| Formula | Space group | Case | Functional | Wavenumber below which modes carry 50% of the heat in a polycrystal with 100 nm grains [cm⁻¹] | Wavenumber below which modes carry 90% of the heat in a polycrystal with 100 nm grains [cm⁻¹] |
|---|---|---|---|---|---|
| CsZn4B3O9 | P2/c, no. 13 | T/K = 600 | r²SCAN | 44 | 138 |
| FeNaPO4 | Pnma, no. 62 | T/K = 600 | r2SCAN+U | 83 | 274 |
| Cr3Ca5O12Cl | P63, no. 173 | T/K = 300 | r2SCAN+U | 50 | 198 |
| K2B2S7 | C2/c, no. 15 | T/K = 300 | r²SCAN | 42 | 175 |
| O'3-NaNiO2 | C2/m | at 300 K | r2SCAN+U | 171 | 337 |
| Sr3Se2S | P-3m1, no. 164 | T/K = 600 | r2SCAN+rVV10 | 75 | 120 |
| UScS3 | Cmcm, no. 63 | T/K = 600 | r²SCAN | 79 | 215 |
| SnSeS | C2/m, no. 12 | T/K = 300 | r2SCAN+rVV10 | 68 | 122 |
| MnSbO4 | Cmmm, no. 65 | T/K = 300 | r2SCAN+U | 154 | 320 |
| Pt2CsSe3 | R-3m, no. 166 | T/K = 300 | r2SCAN+rVV10 | 55 | 148 |
| AlZnLa3S7 | P63, no. 173 | T/K = 300 | r²SCAN | 45 | 118 |
| CuBaTe2O7 | Ama2, no. 40 | T/K = 300 | r²SCAN | 65 | 266 |